Calculated properties

orthorhombic SnGeO$_4$(0 1 0) [Cmmm, No. 65], 10.0 Å film | SevenNet-0 (machine-learned potential) | E$_{surf}$: 0.98 J m⁻²
alpha-GeTe(11$\bar{2}$0), 6.3 Å film | r2SCAN (remark: doubtful: it includes the strain energy of another functional's geometry) | E$_{surf}$: 0.37 J m⁻²
TiAg [P4/nmm], (100) surface, 8.5 Å film | LDA | E$_{surf}$: 1.99 J m⁻²
monoclinic Ni$_3$In$_2$Bi$_2$(0 0 1) [C2/m, No. 12], 15.4 Å film | PBEsol | E$_{surf}$: 0.87 J m⁻²
tetragonal TaNbC$_2$(1 1 0) [P4/mmm, No. 123], 8.9 Å film | PET-OMAD-S (machine-learned potential) | E$_{surf}$: 1.54 J m⁻²
tetragonal LuNbO$_4$(1 1 0) [I4$_1$/amd, No. 141], 5.0 Å film | PBE (remark: doubtful: it includes the strain energy of another functional's geometry) | E$_{surf}$: 0.79 J m⁻²
Co [Fm-3m], (110) surface, 6.2 Å film | LDA (remark: doubtful: it includes the strain energy of another functional's geometry) | E$_{surf}$: 3.07 J m⁻²; vs measured: Co (Fm-3m): mean surface energy = 2.282 J/m² (high temperature, near melting point)
In3Al2As5 [R3m], (11-20) surface, 8.4 Å film | r2SCAN | E$_{surf}$: 0.61 J m⁻²
epsilon-FeSi(0 0 1) [P2$_1$3, No. 198], 8.8 Å film | r2SCAN | E$_{surf}$: 2.04 J m⁻²
orthorhombic TiTaAl$_2$(1 1 0) [Pmmm, No. 47], 6.9 Å film | PBE (remark: doubtful: it includes the strain energy of another functional's geometry) | E$_{surf}$: 1.85 J m⁻²
rock-salt YSe(0 0 1) [Fm$\bar{3}$m, No. 225], 11.4 Å film | PBE (remark: doubtful: it includes the strain energy of another functional's geometry) | E$_{surf}$: 0.33 J m⁻²
FeB-type LaSi(0 1 0), 7.9 Å film | vdW-DF-cx (remark: doubtful: it includes the strain energy of another functional's geometry) | E$_{surf}$: 1.13 J m⁻²
rhombohedral LiNbS$_3$(11$\bar{2}$0) [R3c, No. 161], 12.6 Å film | PBEsol (remark: doubtful: it includes the strain energy of another functional's geometry) | E$_{surf}$: 0.40 J m⁻²
TiMoN2 [P-3m1], (10-10) surface, 7.4 Å film | r²SCAN+SOC (remark: doubtful: it includes the strain energy of another functional's geometry) | E$_{surf}$: 2.22 J m⁻²
TiP-type HfP [P63/mmc], (11-20) surface, 9.1 Å film | PBEsol | E$_{surf}$: 1.99 J m⁻²
tetragonal YSc$_4$N$_5$(1 1 0) [I4/m, No. 87], 5.1 Å film | PBE (remark: doubtful: it includes the strain energy of another functional's geometry) | E$_{surf}$: 1.94 J m⁻²
BiInO3 [Pnma], (100) surface, 12.2 Å film | PBE | E$_{surf}$: 0.63 J m⁻²
orthorhombic WP$_2$(0 1 0), 5.6 Å film | PET-MAD-S 1.6 (machine-learned potential) | E$_{surf}$: 1.24 J m⁻²
cubic ZnS(1 1 0), 5.7 Å film | PET-MAD-S 1.6 (machine-learned potential) | E$_{surf}$: 0.58 J m⁻²
B27 TiSi(0 1 0), 5.4 Å film | PBEsol | E$_{surf}$: 2.15 J m⁻²
Ag(1 1 0), 7.2 Å film | PBEsol | E$_{surf}$: 1.19 J m⁻²; vs measured: Ag (Fm-3m): mean surface energy = 1.14 J/m² (crystal-vapor)
KO3Cl phase II [R3m], (11-20) surface, 8.6 Å film | PBEsol | E$_{surf}$: 0.13 J m⁻²
cubic ZrPtSi(1 1 0) [F$\bar{4}$3m, No. 216], 8.6 Å film | PBEsol | E$_{surf}$: 2.18 J m⁻²
Ni2GaAl2 [P3m1], (11-20) surface, 8.0 Å film | PBE (remark: doubtful: it includes the strain energy of another functional's geometry) | E$_{surf}$: 1.51 J m⁻²
CaF2-type CoSi$_2$(1 1 1), 9.2 Å film | RPBE (remark: doubtful: it includes the strain energy of another functional's geometry) | E$_{surf}$: 1.42 J m⁻²
CoCu4 [C2/m], (100) surface, 3.7 Å film | PET-OMat-S (machine-learned potential) | E$_{surf}$: 1.78 J m⁻²
tetragonal In$_2$PAs(1 1 0) [I$\bar{4}$2d, No. 122], 8.6 Å film | r2SCAN | E$_{surf}$: 0.63 J m⁻²
tetragonal SrCaTi$_2$O$_6$(1 0 0) [I$\bar{4}$2m, No. 121], 5.4 Å film | MACE-MPA-0+D3(BJ) (machine-learned potential) | E$_{surf}$: 1.15 J m⁻²
orthorhombic ZrO$_2$(0 1 0) [Pnma, No. 62], 5.1 Å film | SevenNet-0 (machine-learned potential) | E$_{surf}$: 1.38 J m⁻²; vs measured: ZrO2 (phase not stated): mean surface energy = 0.6 J/m²
TaMoN2 [P-3m1], (10-10) surface, 7.5 Å film | PBE (remark: doubtful: it includes the strain energy of another functional's geometry) | E$_{surf}$: 2.07 J m⁻²
Pt(0 0 1), 5.9 Å film | MEAM (force field) | E$_{surf}$: 2.27 J m⁻²; vs measured: Pt (Fm-3m): mean surface energy = 2.28 J/m² (at the melting point)
orthorhombic HfTiN(0 1 0) [Cmmm, No. 65], 7.5 Å film | PET-MAD-S 1.6 (machine-learned potential) | E$_{surf}$: 2.72 J m⁻²